1. monoclinic HfO2 (P21/c), C on O's site, on the O site with 4 Hf neighbours at a mean 2.20 Å, net spin 0 μB at charge 0 and 1 μB at charge -1: DD-r2SCAN (remark: one charge is never the lowest (negative U)) generalized coordinate change ΔQ, charge states 0/-1 6.73 amu^½ Å, largest atom displacement on changing charge state, 0/-1 0.70 Å
2. InGaZnO4 (No. 10), vacancy-vacancy pair (V_In–V_O), ordered cations, In-site coordination 6 O (2.19 Å mean) and O-site coordination 3 In + 1 Zn (2.12 Å mean), magnetic moment 1 μB at charge 0 and 0 μB at charge -1: hybrid DFT (HSE06) generalized coordinate change ΔQ, charge states 0/-1 2.95 amu^½ Å, largest atom displacement on changing charge state, 0/-1 0.18 Å
3. corundum (Al2O3), hafnium substituting for aluminum, N↑ − N↓ equivalent to 1 μB at q = 0 and 0 μB at q = -1: hybrid DFT (HSE06) generalized coordinate change ΔQ, charge states 0/-1 5.15 amu^½ Å, largest atom displacement on changing charge state, 0/-1 0.89 Å
4. α-quartz SiO2 (No. 154), silver interstitial, N↑ − N↓ equivalent to 1 μB at q = 0 and 0 μB at q = -1, higher-lying local minimum at q = -1: DD-r2SCAN (remark: one charge is never the lowest (negative U)) generalized coordinate change ΔQ, charge states 0/-1 2.95 amu^½ Å, largest atom displacement on changing charge state, 0/-1 0.27 Å
5. GaN, missing nitrogen atom, N↑ − N↓ equivalent to 0 μB at q = +3 and 1 μB at q = +2: DFT (r2SCAN) (remark: one charge is never the lowest (negative U); one charge would lose its carrier to a band) generalized coordinate change ΔQ, charge states +3/+2 3.77 amu^½ Å, largest atom displacement on changing charge state, +3/+2 0.22 Å
6. Si, gold-indium pair (Au_Si–In_Si), N↑ − N↓ equivalent to 1 μB at q = -1 and 0 μB at q = -2: HISS generalized coordinate change ΔQ, charge states -1/-2 2.41 amu^½ Å, largest atom displacement on changing charge state, -1/-2 0.12 Å
7. an O vacancy near the interface of SiO2 on Si(111), 2.5 Å into the amorphous SiO2 from interface 2, at a site bonded to 2 Si: hybrid DFT (HSE06) (remark: one site in one model; a metastable level; a lower state of another sort isn't counted; this method missed its lab check; includes rebonding) offset ΔQ of the potential energy minima in the configuration coordinate diagram, +2/+1 6.9 amu^½ Å
8. beta-Si3N4 (No. 176), osmium substituting for silicon, N↑ − N↓ equivalent to 0 μB at q = -2 and 1 μB at q = -3: DD-r2SCAN (remark: one charge is never the lowest (negative U); the spin is unsure) generalized coordinate change ΔQ, charge states -2/-3 2.52 amu^½ Å, largest atom displacement on changing charge state, -2/-3 0.36 Å